{"compound": "Zn4AgAu2(10-11) surface", "space_group": "R-3m, rhombohedral", "system": "d_slab = 11.1 Å", "method": "HSE06", "theoretical band-gap energy [eV]": 0.00}
{"compound": "CuFrF3", "space_group": "I4/mcm, tetragonal", "method": "r2SCAN", "theoretical band-gap energy [eV]": 0.00}
{"compound": "InZnZr2", "space_group": "I4/mmm, tetragonal", "method": "HSE06", "theoretical band-gap energy [eV]": 0.00}
{"compound": "Ga2AsSb(100) surface", "space_group": "Pmn21, orthorhombic", "system": "d_slab = 6.2 Å", "experiment": "bulk GaAs0.5Sb0.5 (alloy, F-43m): band gap 0.81 eV", "method": "HISS", "theoretical band-gap energy [eV]": 0.85}
{"compound": "Al2Ir3Nb", "space_group": "P4/mmm, tetragonal", "method": "PBEsol", "theoretical band-gap energy [eV]": 0.00}
{"compound": "ZnCa5O6", "space_group": "C2/m, monoclinic", "method": "r²SCAN+D3(BJ)", "theoretical band-gap energy [eV]": 4.28}
{"compound": "CuMg2Ca2Se5", "space_group": "Imm2, orthorhombic", "method": "HSE06", "theoretical band-gap energy [eV]": 0.00}
{"compound": "La2CSe", "space_group": "R-3m, rhombohedral", "method": "r2SCAN", "remark": "doubtful: the gap is so narrow that the bands may be crossed or inverted", "theoretical band-gap energy [eV]": 0.02}
{"compound": "alpha-Ga2O3(11-20) surface", "system": "d_slab = 5.0 Å", "experiment": "bulk Ga2O3 (α, corundum, R-3c): band gap 5.1 eV", "method": "HSE06", "theoretical band-gap energy [eV]": 3.27}
{"compound": "InCaF6(001) surface", "space_group": "Fm-3m, cubic", "system": "d_slab = 4.3 Å", "method": "HSE06", "theoretical band-gap energy [eV]": 0.00}
{"compound": "BiRh2La2", "system": "(100) film, thickness: approx. 8 Å, indexing: ordered cell", "method": "HSE06", "theoretical band-gap energy [eV]": 0.00}
{"compound": "Bi8Pd3Pt(0001) surface", "space_group": "R-3, rhombohedral", "system": "d_slab = 3.9 Å", "method": "HISS", "theoretical band-gap energy [eV]": 0.00}